Calculated properties

Crystal; Symmetry; Method; High-frequency dielectric constant ε∞ (r2SCAN); measured
AlGa3O6; R-3; DFT-r2SCAN; 3.75; -
MoSc2O6; P321; DFT-r2SCAN; 5.39; -
KSbF5; P1; DFT-r2SCAN; 2.14; -
NaLiSc2Te4; P-3m1; DFT-r2SCAN; 8.82; -
Sn6Cu3Ir8Zr7Sc3Li4Sb4; Pm; DFT-r2SCAN; 17.63; -
NaAlTe2; I4/mcm; DFT-r2SCAN; 6.62; -
ZnSnP2; Cm; DFT-r2SCAN; 11.04; ZnSnP2 (disordered zincblende, F-43m): electronic permittivity = 8.3 (300 K)
AlSc2Cu3O6; P63/mcm; DFT-r2SCAN; 5.51; -
Ca2Al6O11; Pnnm; DFT-r2SCAN; 2.90; -
Th2CuYO5Se; P4/nmm; DFT-r2SCAN; 5.59; -
Hf2Al2O7; Fd-3m; DFT-r2SCAN; 4.26; -
HgAg2GeS4; Pc; DFT-r2SCAN; 7.34; -
Al2MgGeAs4; I-42m; DFT-r2SCAN; 9.14; -
Li2HgCl4; Fd-3m; DFT-r2SCAN; 3.38; -
Na2Ba5Mg3H18; R-3; DFT-r2SCAN; 3.86; -
Al6InCu7O14; R-3; DFT-r2SCAN; 5.18; -
orthorhombic beryllium silicon nitride; -; DFT-r2SCAN; 4.27; -
Al2BeSiAs4; I-4; DFT-r2SCAN; 8.99; -
AuBiS2; P3121; DFT-r2SCAN; 10.97; -
NaSn2F5; P42/nbc; DFT-r2SCAN; 2.84; -
HgLi2SiO4; I-42m; DFT-r2SCAN; 3.68; -
beta-thallium triborate; -; DFT-r2SCAN; 3.07; -
Zn20Si20AsN39; P1; DFT-r2SCAN; 4.97; -
GaPbF5; P212121; DFT-r2SCAN; 2.80; -
Ga2Ge2O7; P21/c; DFT-r2SCAN; 3.35; -
Cd2Cs2O3; C2/m; DFT-r2SCAN; 4.01; -
silicon carbide; Pnnm; DFT-r2SCAN; 6.56; SiC (α): electronic permittivity = 6.7 (from n squared)